DFT results

unsupported ultrathin film of rutile-phase TiO2 (P42/mnm) consisting of 8 cation planes parallel to (110), bare; r2SCAN+rVV10 (remark: not checked against measurements); mean cation Bader charge in cation layer 1 (counted from the surface, mean of both faces): 2.31 e; mean cation Bader charge in cation layer 2 (counted from the surface, mean of both faces): 2.35 e; mean cation Bader charge in cation layer 3 (counted from the surface, mean of both faces): 2.35 e; mean cation Bader charge in cation layer 4 (counted from the surface, mean of both faces): 2.36 e
H2O2 adsorbate on non-crystalline Al2O3 with an areal density of 7.2 OH groups per nm², coverage 0.90 per nm², intact; ωB97M-V//r2SCAN+rVV10 (remark: not checked against measurements; one small patch, and a learned potential made the glass; the surface is metastable, as it has a lower form); adsorption energy (negative if bound): -1.24 eV
tetragonal P42/nmc Hf0.5Zr0.5O2 with Mg substituting 3.12% of the cation sites and charge-compensating vacancies on 1.56% of the O sites, clamped to the polar phase's (111) plane at +1% biaxial strain, in its own lowest orientation, one quasi-random Zr16Hf15MgO63 cell; r2SCAN+rVV10 (remark: the tetragonal cell is distorted, and is tetragonal only on average); volume per cation site: 33.43 Å³; mean in-plane stress (positive if tensile): 0.6 GPa
reaction Ta((CH3)3CN)(N(CH3)2)(NH3)* → Ta((CH3)3CN)(HN(CH3)2)(NH2)* on N-terminated ε-TaN(10-11); harmonic transition-state theory on optB88-vdW//rev-vdW-DF2 (remark: the same calculation in rev-vdW-DF2 missed its lab check on barriers); log10 of the forward rate constant in s⁻¹ (200 °C): -2.3; log10 of the forward rate constant in s⁻¹ (300 °C): 0.4; log10 of the forward rate constant in s⁻¹ (400 °C): 2.2; log10 of the backward rate constant in s⁻¹ (300 °C): -0.7
intermediate formed when RhCl(CO)2 undergoes gas-phase ligand exchange with Al(CH3)3 to yield Rh(CH3)(CO)2 and Al(CH3)2Cl, singlet, with both the old and the new bonds; PW6B95-D3(BJ)//ωB97X-D3(BJ) (remark: not checked against measurements); enthalpy at 298 K relative to the separated reactants: -169.7 kJ/mol
decomposition CH3N(CH2)CHCHN(CH3)CH3* → CH3N(CH2)CHCHN(CH2)CH3* + H* over Ni-terminated δ-Ni2Si(100), indexed with b < a < c; r2SCAN+rVV10//rev-vdW-DF2 (remark: the same calculation in rev-vdW-DF2 missed its lab check); activation barrier from the adsorbed reactant: 0.58 eV
loss of one H atom from adsorbed CH2CHCHCHO to the Rh(111) surface, leaving CH2CHCHCO* and H*; harmonic transition-state theory on rev-vdW-DF2 (remark: this method missed its lab check on barriers); log10 of the forward rate constant in s⁻¹ (200 °C): 10.8; log10 of the forward rate constant in s⁻¹ (300 °C): 11.1; log10 of the forward rate constant in s⁻¹ (400 °C): 11.4; log10 of the backward rate constant in s⁻¹ (300 °C, per site at unit coverages): 7.6
the gas-phase reaction GaHBr2 → GaHBr + Br; a collision-limit estimate on CCSD(T)//PBE0-D3(BJ) (remark: not checked against measurements); log10 of an upper bound on the high-pressure rate constant in s⁻¹ (200 °C): -23.6; log10 of an upper bound on the high-pressure rate constant in s⁻¹ (300 °C): -16.6; log10 of an upper bound on the high-pressure rate constant in s⁻¹ (400 °C): -11.6
wurtzite Ga0.75Sc0.25N with In on 16.7% of the cation sites, stress-free, one quasi-random Ga28Sc12In8N48 cell; r2SCAN meta-GGA (remark: not checked against measurements); lattice constant a: 3.330 Å; lattice constant c: 5.302 Å
beta-Si3N4 (P6_3/m, No. 176), complex formed by a carbon-for-silicon substitution and a hydrogen interstitial defect, charge 0, spin 1/2, about Cs symmetry, nucleus: N with 1 C at 1.44 Å and 2 Si at 1.77 Å, 1.44 Å from the atom with the most spin; HSE06 hybrid DFT (remark: this charge is never the stable one; the sign means little, as η is near 1); quadrupole coupling eQVzz/h of ¹⁴N: 2.99 MHz; field-gradient asymmetry η: 1
reaction 4/3 AlH3(N(CH3)3)(g) + 2 MoOCl3(g) → Mo(s) + MoO2Cl2(g) + 4/3 AlCl3(g) + 4/3 N(CH3)3(g) + 2 H2(g); r2SCAN+rVV10//rev-vdW-DF2 (remark: this method missed its lab check, putting depositions too far uphill); electronic reaction energy: -3.50 eV; reaction free energy with each gas at 1 bar (200 °C): -4.63 eV; reaction free energy with each gas at 1 bar (300 °C): -4.85 eV; reaction free energy with each gas at 1 bar (400 °C): -5.06 eV
bare amorphous InGaZnO4, N atom (bonded to 2 H and C, and to Zn of the surface; donating an H bond to O) of intact adsorbed aniline, coverage 0.86 per nm²; r2SCAN ΔSCF on r2SCAN+rVV10 geometries (remark: its lab check passed, but had no case like this; one small patch, and a learned potential made the glass); core-level N 1s binding energy (from the vacuum level of the adsorbate-free surface, calibrated to one measured line): 406.43 eV